1. SrMnSb2 (space group P4/nmm), -0.75% biaxial strain parallel to (001): PET-OMat-S (machine-learned potential) energy relative to the unstrained cell 0.949 meV/atom, mean in-plane stress, positive in tension -0.741 GPa
2. Pt3Pd5 (space group I-4m2): r²SCAN volume 15.1 Å³/atom
3. Al4Co (space group Cmmm): PET-OMat-S (machine-learned potential) volume 15.0 Å³/atom
4. CaMg2Pt (space group Cmcm): vdW-DF2 volume 23.7 Å³/atom
5. ordered Zr0.25Ti0.75Se3 (space group Cm), -0.5% [100] uniaxial strain: rev-vdW-DF2 density of states within about 0.4 eV of the Fermi level 0.240 states/eV per atom, energy relative to the unstrained cell 0.207 meV/atom, uniaxial stress, positive in tension -0.548 GPa
6. LiTiPtGa (space group F-43m), on the lattice of LiZrPtGa: LDA (remark: doubtful) hole mass (harmonic mean over directions) 1.095 m_e
7. Pd2Pb3 (space group P63/mmc): PET-OMAD-S (machine-learned potential) (remark: without LO-TO splitting) highest zone-center phonon frequency 147 cm-1
8. Rh3ReAs4 (space group Pm): PBEsol+DMFT calculated band gap 0.00 eV